Calculated properties

Formula & Symmetry & Case & Method & Remark & Result \\
\hline
gaseous TeOBr2 & - & name: dibromooxotellurium & ωB97M-V//ωB97X-D3(BJ) & - & O 2p share of the orbital emptied by vertical ionization 65 %; Br 4p share of the orbital emptied by vertical ionization 22 %; Te 5s share of the orbital emptied by vertical ionization 6 %; Te 5p share of the orbital emptied by vertical ionization 6 %; root-mean-square radius of the orbital emptied by vertical ionization 1.9 Å \\
Pt3 Zr5 & P6_3/mcm & cell and coordinates from the r²SCAN meta-GGA & GGA-PBEsol & - & ballistic conductance per area (across the (0001) plane) 0.644 ×10¹⁵ S/m²; ballistic conductance per area (across the (10-10) plane) 0.339 ×10¹⁵ S/m²; ballistic conductance per area (across the (11-20) plane) 0.344 ×10¹⁵ S/m²; ballistic conductance per area (across the (10-11) plane) 0.580 ×10¹⁵ S/m² \\
hydroxylated m-HfO2(-111) slab with 2.3 singly coordinated and 2.3 bridge-bonded OH groups per nm² of surface & - & C atom (bonded to 3 H and N; one of 3 alike) of intact adsorbed NMe3, adsorbate coverage of 0.76 per nm² & r²SCAN ΔSCF on r²SCAN+rVV10 geometries & not checked against measurements & core-level C 1s binding-energy shift (relative to C bonded to 3 H and N in gaseous NMe3) -0.76 eV; initial-state part of the C 1s shift (relative to C bonded to 3 H and N in gaseous NMe3) 0.55 eV; final-state (screening) part of the C 1s shift (relative to C bonded to 3 H and N in gaseous NMe3) -1.31 eV \\
fluorosilicate glass (SiOF) with 7% F (modelled as Si36F8O68) & - & reaction Si-O + NH3 → Si-NH2 + H-O of one molecule with one Si-O bond, at one 1.62 Å bond picked as typical, with the attacked Si bonded to 4 O, and the leaving O to 2 Si at an angle of 141° to the bond & r²SCAN on r²SCAN+rVV10 geometries & the same calculation in r2SCAN+rVV10 missed its lab check on reaction energies; the glass is a bond-switching model & reaction energy (from the free gas and the empty glass, negative if favourable) 0.96 eV \\